With HSE06 on r²SCAN geometries, we obtain for an O atom (bonded to 1 In, 1 Ga and 1 Zn; to 1 In, 1 Ga and 2 Zn without the defect; 3.12 Å from the defect) at an O vacancy holding one H (charge +1; as H on metal; the missing O was bonded to 2 In and 1 Zn; nearest metals In at 2.1 Å, In at 2.1 Å, Zn at 2.3 Å, Ga at 2.9 Å and Zn at 3.1 Å) in amorphous InGaZnO4 (remark: such values missed their lab check; a learned potential made the glass; the structure isn't a minimum in HSE06) a ¹⁷O quadrupolar coupling constant C_Q of -3.28 MHz.